DFT results

* one Ti atom adsorbed on a freestanding 1H-MoS2 monolayer bearing one upper-surface V_S, at 2% biaxial tension: HSE06+rVV10 on r²SCAN+rVV10 geometries (remark: not checked against measurements; assumes that the spin changes freely) through-layer migration barrier for an atom landing on the upper face, relative to its landing site 3.49 eV, activation energy for passing through the sheet from below, starting from the landing site 1.89 eV
* one Cr adatom on 6% biaxially tensile-strained free-standing monolayer 1H-MoS2 with two S vacancies, one on each face, as near as they can be: r²SCAN+rVV10 (remark: not checked against measurements; assumes that the spin changes freely; leaving the opening costs more) Eb for penetration through the sheet, from the landing site 0.95 eV
* one Nb atom on free-standing single-layer 1H-MoS2 with a lone substitutional Re on one Mo position: RPBE on r²SCAN+rVV10 geometries (remark: not checked against measurements; assumes that the spin changes freely) Eb for penetration through the sheet, from the landing site 1.71 eV
* one Na atom on free-standing pristine monolayer WSe2 in the 1H phase, under 6% biaxial tension: HSE06+rVV10 on r²SCAN+rVV10 geometries (remark: not checked against measurements) Eb for penetration through the sheet, from the landing site 2.60 eV